According to r2SCAN, a fluorine–hydrogen defect pair ($\mathrm{F_{i}}$–$\mathrm{H_{i}}$) in baddeleyite-type hafnium dioxide (total spin moment of 1 μB in the -1 charge state and 0 μB in the -2 charge state, with a metastable structure in the -1 charge state) (remark: one charge is never the lowest (negative U); the pair isn't bound at some charges; such values missed their lab check) has a relaxation energy (charge -1, from the geometry of charge -2) of 1.46 eV, a Huang Rhys factor (charge -1, from the geometry of charge -2) of 43, an effective phonon energy (charge -1, along the -1/-2 configuration coordinate) of 30 meV, a relaxation energy (charge -2, from the geometry of charge -1) of 1.99 eV, a Huang Rhys factor (charge -2, from the geometry of charge -1) of 49 and an effective phonon energy (charge -2, along the -1/-2 configuration coordinate) of 38 meV.
At the HISS level, interstitial N in beta-Si3N4 in P63/m (net spin 0 μB at charge -1 and 1 μB at charge -2, in a metastable form at charge -1) (remark: one charge is never the lowest (negative U); from an extrapolated curve; such values missed their lab check) shows a relaxation energy (charge -2, from the geometry of charge -1) of 4.64 eV and a Huang Rhys factor (charge -2, from the geometry of charge -1) of 73.